First-principles data

When Zr5SiSb3 [P6_3/mcm] is calculated with r²SCAN, the energy given off on taking up F2 is 9.51 eV per molecule and the mass that the first step takes up as F2 is 8.9 %. When the manganese iron cobalt silicide MnFeCoSi [F-43m] is calculated with r²SCAN (remark: the crystal is unstable), the energy given off on taking up F2 is 10.73 eV per molecule. We ran r²SCAN on the Zr-Mo-Fe compound Zr2Mo3Fe [P6_3/mmc] and found that its energy given off on taking up F2 is 9.92 eV per molecule and its mass that the first step takes up as F2 is 21.7 %. When the zirconium molybdenum antimonide ZrMoSb [Pnma] is calculated with r²SCAN, the energy given off on taking up F2 is 9.44 eV per molecule and the mass that the first step takes up as F2 is 10.9 %. When the Hf-Re-Fe compound Hf9Re4Fe [P6_3/mmc] is calculated with r²SCAN, the energy given off on taking up F2 is 10.10 eV per molecule and the mass that the first step takes up as F2 is 20.5 %.